Formula & Space group & Functional & Minimum first-shell coordination distance d_min of Hf [Å] & Distance from Hf to its farthest first-shell neighbor [Å] \\
\hline
ordered Hf0.75Zr0.25PdGe & Cm & r²SCAN & 2.720 & 3.328 \\